First-principles data

Q: What does r²SCAN+U and HSE06 give for Mn3SiS2F6 [C2]?
A: The piezoelectric stress coefficient e33 maximized over crystal orientation is 0.45 C/m2, the longitudinal piezoelectric d constant maximised over direction is 8.2 pC/N, the maximum shear piezoelectric coefficient d is 16.7 pC/N, the magnitude of the piezoelectric charge constant under hydrostatic pressure is 1.8 pC/N, the highest longitudinal piezoelectric coefficient g is 93.7 mV m/N and the max. thickness-mode k² is 2.6 %.

Task: estimate the DFT (r2SCAN) result for LaZn2PN4 [I-42m].
Answer: piezoelectric stress coefficient e33 maximized over crystal orientation 0.45 C/m2, longitudinal piezoelectric d constant maximised over direction 2.3 pC/N, maximum shear piezoelectric coefficient d 7.1 pC/N, magnitude of the piezoelectric charge constant under hydrostatic pressure 0.0 pC/N, highest longitudinal piezoelectric coefficient g 15.2 mV m/N and max. thickness-mode k² 0.5 %